DFT results

At the rev-vdW-DF2 level, the reaction Si2* → 2 Si* on Ni-terminated δ-Ni2Si(100) (axes b < a < c) (remark: this method missed its lab check; the saddle has no imaginary mode on a rigid slab) shows an activation barrier from the adsorbed reactant of 0.37 eV.

According to r2SCAN+rVV10//rev-vdW-DF2, the surface reaction HI* → H* + I* on the Si-terminated MnP-type RhSi(011) surface (axes b < a < c) (remark: the same calculation in rev-vdW-DF2 missed its lab check; the saddle is mainly another motion than the bond's breaking) has an activation barrier from the adsorbed reactant of 0.19 eV and an energy of the transition state relative to the gas-phase reactant of -0.32 eV.

At the RPBE//rev-vdW-DF2 level, the CCHCC* fragmentation step giving CHC* + C2* on an Ru(10-15) slab shows an activation barrier from the adsorbed reactant of 0.67 eV.

At the r2SCAN+rVV10//rev-vdW-DF2 level, the reaction CH3CH2CH2CH3* → CH3CH2CH2CH2* + H* on Si-terminated C54-TiSi2(111) (remark: the same calculation in rev-vdW-DF2 missed its lab check) shows an activation barrier from the adsorbed reactant of 1.49 eV and an energy of the transition state relative to the gas-phase reactant of 1.12 eV.

According to optB88-vdW//rev-vdW-DF2, CH₃OH(a) → CH₂OH(a) + H(a) on the Pt(111) facet (remark: the same calculation in rev-vdW-DF2 missed its lab check) has an activation barrier from the adsorbed reactant of 0.73 eV and an energy of the transition state relative to the gas-phase reactant of 0.13 eV.

At the RPBE//rev-vdW-DF2 level, SiFI(ads) → SiI(ads) + F(ads) on Si-terminated NiSi₂(111) (remark: only an estimate, as no saddle converged) shows an activation barrier from the adsorbed reactant of 0.62 eV.

According to optB88-vdW//rev-vdW-DF2, the reaction Al(Me-amd)Cl* → AlCl* + Me-amd* on Al-terminated θ-CuAl2(001) (Me-amd: N,N'-dimethylacetamidinate) (remark: the same calculation in rev-vdW-DF2 missed its lab check; the saddle has no imaginary mode on a rigid slab) has an activation barrier from the adsorbed reactant of 0.58 eV.

At the optB88-vdW//rev-vdW-DF2 level, the reaction CH* → C* + H* on N-terminated ε-TaN(10-11) (remark: the same calculation in rev-vdW-DF2 missed its lab check) shows an activation barrier from the adsorbed reactant of 1.89 eV.

At the r2SCAN+rVV10//rev-vdW-DF2 level, CHC(O)CHC(C)O(a) → CC(O)CHC(C)O(a) + H(a) on the Mo(111) facet (remark: the same calculation in rev-vdW-DF2 missed its lab check) shows an activation barrier from the adsorbed reactant of 0.96 eV.

According to optB88-vdW//rev-vdW-DF2, the reaction Ru(chd)* → Ru(cyclo[CH2CHCHCHCHCH])* + H* on Al-terminated RuAl(100) (chd: 1,3-cyclohexadiene) (remark: the same calculation in rev-vdW-DF2 missed its lab check; the barrier may be too low, as DFT didn't follow the whole path) has an activation barrier from the adsorbed reactant of 0.63 eV.

At the rev-vdW-DF2 level, CHCHCHCCH(a) → CHCCH(a) + C₂H₂(a) at the Si-terminated TaSi₂(10-12) surface (remark: this method missed its lab check) shows an activation barrier from the adsorbed reactant of 0.94 eV.

At the optB88-vdW//rev-vdW-DF2 level, splitting of CHNH* into CH* + NH* on the mixed silicon/titanium-terminated Ti₅Si₃(0001) surface (remark: the same calculation in rev-vdW-DF2 missed its lab check; the program warned about an electronic state; its magnetic state may differ from rev-vdW-DF2's) shows an activation barrier from the adsorbed reactant of 0.97 eV.

At the r2SCAN+rVV10//rev-vdW-DF2 level, the reaction CH2N* → CH2* + N* on Rh(111) (remark: the same calculation in rev-vdW-DF2 missed its lab check; the slab's lower magnetic state isn't used) shows an activation barrier from the adsorbed reactant of 1.57 eV.

According to r2SCAN+rVV10//rev-vdW-DF2, the SiF₂I* → SiFI* + F* step on the Si-terminated IrSi(011) slab (axes b < a < c) (remark: the same calculation in rev-vdW-DF2 missed its lab check) has an activation barrier from the adsorbed reactant of 0.44 eV.

At the r2SCAN+rVV10//rev-vdW-DF2 level, the surface step CHNH₂(ads) → CNH₂(ads) + H(ads) on CsCl-structured RuSi(110) with mixed Ru/Si termination (remark: the same calculation in rev-vdW-DF2 missed its lab check) shows an activation barrier from the adsorbed reactant of 0.37 eV.

At the r2SCAN+rVV10//rev-vdW-DF2 level, splitting of COOH* into CO* + OH* on the mixed aluminum/nickel-terminated NiAl(110) surface (remark: the same calculation in rev-vdW-DF2 missed its lab check) shows an activation barrier from the adsorbed reactant of 0.56 eV.

According to r2SCAN+rVV10//rev-vdW-DF2, CH₂N(a) → HCN(a) + H(a) on the Ni(111) facet (remark: the same calculation in rev-vdW-DF2 missed its lab check) has an activation barrier from the adsorbed reactant of 0.87 eV.

According to RPBE//rev-vdW-DF2, CH₃CH₂CH₂CH₃(a) → CH₃CH₂CH₂CH₂(a) + H(a) on the W(110) facet (remark: the reactant is unbound in this method, so this means little) has an activation barrier from the adsorbed reactant of 0.88 eV.

At the r2SCAN+rVV10//rev-vdW-DF2 level, the MoSi₂(110) surface step CH₂NH₂(a) → CH₂NH(a) + H(a) (tetragonal phase, Mo/Si-terminated) (remark: the same calculation in rev-vdW-DF2 missed its lab check) shows an activation barrier from the adsorbed reactant of 1.01 eV.

According to r2SCAN+rVV10//rev-vdW-DF2, Al(CH₃)₃Cl(a) → Al(CH₃)₃(a) + Cl(a) on RhAl(110)-Al/Rh (remark: the same calculation in rev-vdW-DF2 missed its lab check; a pose with a barely broken bond is lower) has an activation barrier from the adsorbed reactant of 0.21 eV.

At the r2SCAN+rVV10//rev-vdW-DF2 level, the reaction CNH* → NH* + C* on Co/Si-terminated CoSi2(110) (remark: the same calculation in rev-vdW-DF2 missed its lab check) shows an activation barrier from the adsorbed reactant of 1.06 eV.

According to RPBE//rev-vdW-DF2, Al(Me-amd)Cl* + Cl* formation from Al(Me-amd)Cl₂* on the Al/Co-terminated (110) facet of CoAl (Me-amd: N,N'-dimethylacetamidinate) (remark: close to its periodic image, so may depend on the cell's size) has an activation barrier from the adsorbed reactant of 0.24 eV and an energy of the transition state relative to the gas-phase reactant of 0.27 eV.

According to RPBE//rev-vdW-DF2, the reaction Hdmap* → dmap* + H* on Cu(111) (Hdmap: 1-dimethylamino-2-propanol, dmap: 1-dimethylamino-2-propoxide) (remark: the reactant is unbound in this method, so this means little) has an activation barrier from the adsorbed reactant of 1.26 eV.

At the optB88-vdW//rev-vdW-DF2 level, the reaction Ti(C2H5)F3* → TiF3* + C2H5* on Al-terminated Al3Ti(110) (remark: the same calculation in rev-vdW-DF2 missed its lab check) shows an activation barrier from the adsorbed reactant of 0.99 eV.